Computed values

Task: estimate the RPBE result for the (11-20) surface of NaMoO2 (R-3m) (7.1 Å film).
Answer: density of states N(E) averaged over approximately E_F ± 0.2 eV 0.214 states/eV per atom